r²SCAN+rVV10 run on a shorted capacitor of tetragonal (P4mm) KNbO3 (001) between Ni-ended NiAl(001) electrodes, 17 cation planes thick, ending in NbO2, CsCl-type NiAl strained to fit the film, abrupt single-domain model, at the interface that the polarization points toward (remark: not checked against measurements) finished: 2D density of Nb(film)···Al(electrode) close contacts = 6.3 per nm², shortest contact distance between film Nb and electrode Al atoms = 3.23 angstrom, average Nb(film)–Al(electrode) contact distance = 3.23 angstrom